{"compound": "AlIr4Fe5", "space_group": "Cmmm, orthorhombic", "method": "r2SCAN meta-GGA", "largest atomic moment [μB]": 3.36, "magnetisation [T]": 1.65, "size of the spin polarisation at Fermi level [%]": 44, "lead of parallel spins over the best other order [meV per magnetic atom]": 12}
{"compound": "Sn3InCd4Ag7EuTe12S4", "space_group": "P1, triclinic", "method": "r2SCAN+rVV10", "remark": "the magnetic order is undecided", "largest atomic moment [μB]": 6.76, "magnetisation [T]": 0.08, "lead of parallel spins over the best other order [meV per magnetic atom]": 0.0}